r2SCAN+U gives MoNb2Mg2O8 in C2/c an effective density of valence states at 300 K of 1.7e+20 per cm³, a distance to the next valence band of its spin of 0.03 eV and a distance to the valence top of the other spin of 1.81 eV. r2SCAN+U predicts that UPaO4 in I41/amd has an effective density of valence states at 300 K of 9e+20 per cm³ and a distance to the next valence band of its spin of 0.00 eV. r2SCAN+rVV10 predicts that C10H12N2NiO6S2 in P-1 has an effective density of valence states at 300 K of 1.3e+20 per cm³, a distance to the next valence band of its spin of 0.29 eV and a distance to the valence top of the other spin of 0.15 eV. r2SCAN+U+rVV10 gives MoSrKCl6 in P-31c an effective density of valence states at 300 K of 6.5e+20 per cm³, a distance to the next valence band of its spin of 0.00 eV and a distance to the valence top of the other spin of 0.95 eV. r2SCAN+U gives ferrous orthotitanate (Fe2TiO4) in C2/c an effective density of valence states at 300 K of 1.9e+20 per cm³, a distance to the next valence band of its spin of 0.23 eV and a distance to the valence top of the other spin of 0.06 eV. DFT (r2SCAN) gives RbEuSe2O8 in C2/m an effective density of valence states at 300 K of 4e+20 per cm³, a distance to the next valence band of its spin of 0.02 eV and a distance to the valence top of the other spin of 0.36 eV. r2SCAN+U+rVV10 predicts that Cs2CuMnBr6 in P4/nmm has an effective density of valence states at 300 K of 3.3e+19 per cm³, a distance to the next valence band of its spin of 0.41 eV and a distance to the valence top of the other spin of 0.47 eV. DFT (r2SCAN) predicts that Y5Gd3O12 in P1 has an effective density of valence states at 300 K of 2.7e+20 per cm³, a distance to the next valence band of its spin of 0.00 eV and a distance to the valence top of the other spin of 0.09 eV. r2SCAN+U+rVV10 predicts that MnHgCl4 in R-3m has an effective density of valence states at 300 K of 2e+20 per cm³, a distance to the next valence band of its spin of 0.00 eV and a distance to the valence top of the other spin of 0.42 eV. DFT (r2SCAN) predicts that CuCaBa3Si6O17 in Ama2 has an effective density of valence states at 300 K of 6.9e+20 per cm³, a distance to the next valence band of its spin of 0.00 eV and a distance to the valence top of the other spin of 0.78 eV. r2SCAN+rVV10 predicts that Pu2Na3SbTe6 in C2/m has an effective density of valence states at 300 K of 1.1e+21 per cm³, a distance to the next valence band of its spin of 0.00 eV and a distance to the valence top of the other spin of 0.01 eV. r2SCAN+U+rVV10 predicts that PdMnTlCl6 in P1 has an effective density of valence states at 300 K of 8.4e+19 per cm³, a distance to the next valence band of its spin of 0.10 eV and a distance to the valence top of the other spin of 0.11 eV.